ordered Ga0.5Al0.5N [Pmn21, no. 31], (1 0 0) surface, 9.4 Å thick by PBEsol => γ_surf 2.14 J m⁻²